Calculated properties

Calculations on monoclinic C<sub>24</sub>H<sub>28</sub>N<sub>2</sub>O<sub>4</sub> (C2/c) (at a pressure of 3 GPa) with optB88-vdW yield a reciprocal of the direction-averaged inverse hole effective mass of 2.091 m_0. Calculations on triclinic C<sub>12</sub>H<sub>18</sub>As<sub>2</sub>O<sub>5</sub> (P1) (at a pressure of 1.5 GPa) with r2SCAN+D3(BJ) yield a reciprocal of the direction-averaged inverse hole effective mass of 0.539 m_0. With DFT (PBEsol), we obtain for tetragonal BaTiSn<sub>2</sub>O<sub>6</sub> (P4mm) (remark: doubtful) a reciprocal of the direction-averaged inverse hole effective mass of 0.815 m_0. With r2SCAN+rVV10, we obtain for CuFeBr2I2 (P1) (+2% biaxial strain in the (001) plane) (remark: doubtful) a reciprocal of the direction-averaged inverse hole effective mass of 1.885 m_0.